crystal, symmetry, method, remark, net magnetization [μ_B/atom]
nickel manganese oxide Ni2MnO6, "P-31m, no. 162", r2SCAN+rVV10, the magnetic order is undecided, 0.33
NaBC2O6, "C2221, no. 20", r²SCAN, -, 0.00
thallium calcium oxide Tl6Ca2O5, "C2/m, no. 12", r2SCAN+rVV10, -, 0.00
europium zinc bismuth antimonide EuZnBiSb, "I4/mmm, no. 139", r²SCAN, -, 0.00
hafnium rhodium boride Hf8Rh5B6, "Pm-3m, no. 221", r²SCAN, -, 0.00
Ba2FeIF6, P4/mmm, r2SCAN+U, -, 0.00
technetium silicide TcSi, "Pm-3m, no. 221", r2SCAN+rVV10, -, 0.00
cotunnite-type SrCl2, Pnma, GGA-PBE, -, 0.00